First-principles data

Within SevenNet-0 (machine-learned potential), neutral antisite Nb on the Pt sublattice (next to 3 Nb and 9 Pt) in NbPt7 (C2/m, monoclinic) (32-atom cell, Pt-rich) is found to have a formation energy of 1.70 eV. A neutral Nb vacancy in Ba3MnNb2O9 (barium manganese niobate) (P-3m1, trigonal) (30-atom cell, from the pure elements) was studied in WC (remark: doubtful: it includes the strain energy of another functional's geometry), where its formation energy equals 7.08 eV. A neutral B interstitial in Ca2PtAl3 (P63/mmc) (36-atom cell, from the pure elements) was studied in DFT (LDA) (remark: doubtful: it includes the strain energy of another functional's geometry), where its formation energy equals 1.62 eV. Neutral antisite Y on the In sublattice (site 1 of 3) in In3N8Sc3Y2 (P-4m2, tetragonal) (32-atom cell, from the pure elements) was studied in DFT-r2SCAN, where its formation energy equals -4.22 eV. A neutral In interstitial in InCdTiCl6 (P312) (27-atom cell, from the pure elements) was studied in DFT-PBEsol, where its formation energy equals 0.89 eV. Within SOGGA, a neutral Ti vacancy in Ir3Pt3Ti2 (Pmmm, orthorhombic) (32-atom cell, from the pure elements) (remark: doubtful: it includes the strain energy of another functional's geometry) is found to have a formation energy of 5.12 eV. A neutral Sn vacancy in Al3Ba5Ga2Sn (P-6m2, hexagonal) (44-atom cell, from the pure elements) was studied in DFT (LDA) (remark: doubtful: it includes the strain energy of another functional's geometry), where its formation energy equals 2.70 eV. Within r2SCAN+SOC, a neutral Cu vacancy (next to 1 Au, 6 Cu and 4 Ga) in Au3Cu7Ga4 (P-1, triclinic) (28-atom cell, from the pure elements) (remark: doubtful: it includes the strain energy of another functional's geometry) is found to have a formation energy of 0.18 eV.